Computed values

According to DFT (PBEsol), the (100) facet of Pd$_2$LaSb$_2$ [P4/nmm] (7.0-Å-thick slab) has a work function Φ of 4.2 eV. According to DFT (PBEsol), the (100) surface of Fe2GaN [P21] (12.2 Å film) has a work function Φ of 4.4 eV.